DFT-r2SCAN predicts that a neutral Ba vacancy in Ba2PdZn3Ga4 (P-4m2) (30-atom cell) has a mean outward shift of the defect site's first shell of neighbours of -0.075 Å and a largest shift of a host atom of 0.235 Å.
r²SCAN+rVV10 gives the Sc7Co2S2(010) surface (Imm2) (film thickness 20.3 Å) a work function of 3.93 eV.